Calculated properties

According to hybrid DFT (HSE06), an O vacancy plus added NH near the interface between amorphous HfO2 and the amorphous InGaZn4O7 beneath it (a-HfO2 side of interface 1, d = 0.2 Å) (remark: one site in one model; the defect moves or rebonds away from this site; a lower structure may be missing; includes a wider rearrangement of the stack; not checked against measurements) has a BE relative to a free NH radical (positive = bound), charge state +2 initial and final of 0.66 eV.
According to DFT (r2SCAN), an In atom (bonded to 6 O at 2.11 to 2.32 Å) in a-In–Ga–Zn–O with cation ratio In:Ga:Zn = 10:1:1 (pristine structure from quench run 2) (remark: such values missed their lab check, which had only other elements; a learned potential made the glass; the sign means little, as η is near 1) has a ¹¹⁵In NQCC (C_Q) of -153 MHz and a quadrupolar asymmetry parameter ηQ of 0.98.